- ZrSi2 (Cmcm), complex of one Si atom on an Zr site and one Zr vacancy: RPBE (remark: the same calculation in r2SCAN missed its lab check on diffusion in compounds; a lower path may exist) migration barrier (along a) 2.80 eV, activation energy of diffusion, formation plus migration (along a, stoichiometric crystal at 300 °C) 5.41 eV, migration barrier counted from the lowest metastable state on its path (along a) 2.76 eV, migration barrier (along b) 4.76 eV, activation energy of diffusion, formation plus migration (along b, stoichiometric crystal at 300 °C) 7.37 eV, migration barrier counted from the lowest metastable state on its path (along b) 4.72 eV